Crystal	Space group	Case	Method	Remark	Result	measured
magnesium titanium oxide Mg2Ti7O15	P21/m	-	DFT (r2SCAN)	-	enthalpy of formation -3.3 eV per atom	-
strontium aluminum nitride Sr3Al2N4	Pnna	-	hybrid DFT (HSE06)	-	theoretical E_gap 3.1 eV	-
(0001) P16SiSr8Zn15 surface	P3m1	-	DFT (r2SCAN)	-	surface energy γ 0.5 J/m²	-
CsAgTe	P4/nmm	-	DFT (r2SCAN)	-	enthalpy of formation -0.7 eV per atom	-
(107) BiOS surface	I4/mmm	-	DFT (r2SCAN)	-	r²SCAN adsorption energy E_ads of molecularly adsorbed H2 -0.06 eV	-
V2O5	Pnma	-	r2SCAN+U+rVV10	-	ρ_calc 3.55 g cm⁻³; ΔE vs. competing phases 31 meV per atom	V2O5 (orthorhombic, Pmmn): density = 3.35 g/cm³
Sc-Fe-Co compound ScFeCo	Imma	-	DFT (r2SCAN)	-	maximum magnetic moment on an individual atom 2.65 Bohr magnetons; saturation magnetization 0.84 T; absolute spin polarisation at the Fermi level 32 %; E(lowest non-FM order) − E(FM) 165 meV per magnetic atom	-
magnesium vanadium oxide MgV3O6	P1	-	r2SCAN+U	-	shear modulus 63 GPa; Young's modulus 158 GPa	-
Zr8GeSi7	Pm	-	DFT (r2SCAN)	-	enthalpy of formation -1.0 eV per atom	-
BF5Ni	P4/n	-	r2SCAN+U+rVV10	-	theoretical E_gap 4.7 eV	-
LiCuHgSiS4	I-4	Ni on Cu's site	the study of a defect (r2SCAN, against HSE06's band edges)	-	E_form (mid-gap Fermi level, growth conditions favoring the defect) 0.58 eV	-
InSbSe	Pm	-	DFT (r2SCAN)	-	r2SCAN-calculated ε_inf 7.80	-
potassium calcium arsenide K2Ca6As	P-3m1	-	r2SCAN+rVV10	-	maximum magnetic moment on an individual atom 0.03 Bohr magnetons; saturation magnetization 0.01 T; absolute spin polarisation at the Fermi level 12 %; E(lowest non-FM order) − E(FM) 17 meV per magnetic atom	-
titanium vanadium oxide TiV2O4	Fd-3m	-	hybrid DFT (HSE06)	-	theoretical E_gap 2.2 eV	-
AlGeMgN3	P21	-	HSEsol	-	net spin moment 0.0 μ_B/atom	-
(101) GaLi4NbS8Zn2 surface	P-42m	-	DFT (r2SCAN)	perhaps lowered by a distortion	surface energy γ 0.4 J/m²	-
Hf2TiNbC4	P2/m	dilute Cu solute	DFT (r2SCAN)	-	enthalpy of dissolution per Cu atom 2.59 eV; dissolution energy of copper at saturation 2.59 eV; ΔV_rel(Cu) 8.7 Å^3; solution enthalpy difference (at saturation minus from the element) 0.00 eV	-
ScAlAs2	I-42d	-	HSE06+D3	-	net spin moment 0.0 μ_B/atom	-
cesium yttrium titanium oxide Cs2Y2Ti3O10	C2/c	(100)-oriented surface	r2SCAN+U+rVV10	-	ionization potential (IP) 2.9 eV	-
yttrium silicide Y2Si3	Immm	-	r2SCAN+rVV10	-	mean atomic volume 21 Å3/atom	-
ILaMn3O24Se7	P1	-	hybrid DFT (HSE06)	-	mean atomic volume 16 Å3/atom	-
Sc-Os-Be-Al compound ScOs3Be2Al6	P6/mmm	-	DFT (r2SCAN)	-	enthalpy of formation -0.4 eV per atom	-
strontium copper oxide SrCu3O4	Cmmm	-	hybrid DFT (HSE06)	-	theoretical E_gap 2.8 eV	-
magnesium cadmium indium iodide MgCdIn2I6	P21/m	interstitial H (H_i)	the study of a defect (r2SCAN+rVV10, against HSE06's band edges)	-	E_form (mid-gap Fermi level, growth conditions favoring the defect) 1.78 eV	-